In2AlBi3 (#156) / DFT-PBE / formation enthalpy: 0.03 eV atom⁻¹
Sn2Bi2Se5 (#8) / AM05 / formation enthalpy: -0.38 eV atom⁻¹
ordered In0.75Ga0.25Te (#156) / PBE+D3(BJ) / formation enthalpy: -0.27 eV atom⁻¹
InBN2 (#12) / rev-vdW-DF2 / formation enthalpy: -0.08 eV atom⁻¹